Computed values

beta-molybdenum digermanide, germanium-site gallium, substituted fraction x = 1/18 by GGA-PBE -> density of states within about 0.4 eV of the Fermi energy 0.281 states/eV per atom
SnSi3 (Fmm2), (010) surface, 9.7 Å film, hydrogen-capped by HSE06@PBE -> electron affinity χ 3.56 eV
ditantalum pentoxide (Cmmm, No. 65), tantalum-site tungsten, 25% W-doped by GGA-PBEsol (remark: doubtful) -> net magnetic moment of the simulation cell (spin only) 0.260 Bohr magnetons, maximum site-projected spin moment 0.143 Bohr magnetons
aluminum indium nitride (Al5InN6) (P31m, No. 157) by MACE-MPA-0+D3(BJ) (machine-learned potential) -> average volume per atom 11.2 A^3/atom
Li2TaNbO6 (R3), neutral Nb vacancy, 40-atom cell by RPBE (remark: doubtful) -> net magnetic moment of the simulation cell (spin only) 5 Bohr magnetons
brookite TiO2 (Pbca), (010) surface, 4.6 Å film by GGA-PBEsol -> electron affinity χ 4.70 eV; vs experiment: TiO2 (rutile, P42/mnm): electron affinity 4 eV
plumbous oxide, two-dimensional structure by SCAN -> electron affinity χ 1.93 eV
ordered W0.5Mo0.5O3 (P4cc, No. 103), oxygen-site fluorine (next to 1 W), substituted fraction x = 1/24 by GGA-PBE -> computed width of the largest electronic gap close to EF 0.657 eV, computed energy gap between occupied and unoccupied states 0.000 eV
SiSn (Pmma), (001) surface, 18.1 Å film, hydrogen-capped by HSE -> electron affinity χ 3.84 eV
BiSbSeTe2 (R3m) by PBE+D3(BJ) -> Voigt–Reuss–Hill shear modulus 24.56 GPa, Hill-averaged Young's modulus 60.90 GPa, elastic modulus C11 82.84 GPa, elastic modulus C12 20.03 GPa, elastic modulus C13 26.38 GPa, elastic modulus C33 48.28 GPa
TaSiC2 (R3m, No. 160) by PET-OMat-S (machine-learned potential) -> Voigt–Reuss–Hill shear modulus 88.45 GPa, Hill-averaged Young's modulus 230.2 GPa, elastic modulus C11 353.5 GPa, elastic modulus C12 111.8 GPa, elastic modulus C13 101.2 GPa, elastic modulus C33 400.9 GPa
tin(IV) oxide, (001) slab, thickness ≈ 8 Å, S substituted for the outermost O by GGA-PBEsol -> E_vac − E_VBM 6.59 eV
PdNiSi2 (Pmn21), (100) surface, 6.8 Å film by GGA-PBE -> density of states within about 0.2 eV of the Fermi energy 0.420 states/eV per atom
TiGeSb (P4/nmm), (100) surface, 9.2 Å film by GGA-PBEsol -> work function 4.30 eV
lithium rhenium chloride (Li2ReCl6) (R-3, No. 148), two-dimensional structure, 2-layer stack by PBE+D3(BJ) -> E_vac − E_VBM 6.46 eV
ordered InBr0.5I0.5 (Amm2, No. 38) by rev-vdW-DF2 -> conduction-band effective mass 0.22 m_0